Computed values

crystal & space group & method & density of states within about 0.2 eV of the Fermi energy [states/eV per atom] \\
\hline
ZrNbCGa & P$\bar{3}$m1 & SG4 & 0.287 \\